{"compound": "a-SiO2 slab with 4.1 surface OH per nm²", "system": "reaction O-H* + Hf(NMe2)4 → O-Hf(NMe2)3* + HNMe2 (Hf(NMe2)4 = tetrakis(dimethylamido)hafnium) at a full inhibitor layer of (3-aminopropyl)triethoxysilane (bound by APTES + H* → SiC7H18NO2* + C2H6O; 1.4 per nm²), cell footprint 1.45 nm², gas pressure set to 10 Pa", "method": "transition-state theory on HSE06-D3(BJ)//r²SCAN+rVV10", "remark": "not checked against measurements; from a constrained structure, not a true saddle; one patch of a glass that a learned potential made; the slab has a lower form; with estimated vibrations", "Arrhenius activation energy for reaction from the adsorbed state (250 °C) [eV]": 0.50, "log10 of the rate constant from the adsorbed state in s⁻¹ at 250 °C": 7.9, "log10(k_rev/s⁻¹) at 250 °C": 9.8, "log10 γ (γ = reaction probability per collision) at 250 °C": -5.3}
{"compound": "amorphous Si3N4 with 4.3 NH2 and 4.3 NH per nm²", "system": "reaction [C4H6O2]H* + RuO4 → [C4H6O2]ORuO2(OH)* at a full inhibitor layer of butanoic acid (bound by nPrCOOH + NH2* → C4H7O2* + NH3; 4.3 per nm²), less one molecule per cell,, 1.16 nm² cell, gas at 10 Pa", "method": "transition-state theory on optB88-vdW//r²SCAN+rVV10", "remark": "not checked against measurements; its edge-sharing tetrahedra may be unusually reactive; one patch of a glass that a learned potential made; the slab has a lower form; with estimated vibrations", "Arrhenius activation energy for reaction from the adsorbed state (250 °C) [eV]": 0.99, "log10 of the rate constant from the adsorbed state in s⁻¹ at 250 °C": 2.8, "log10(k_rev/s⁻¹) at 250 °C": -0.5, "log10 γ (γ = reaction probability per collision) at 250 °C": -8.5}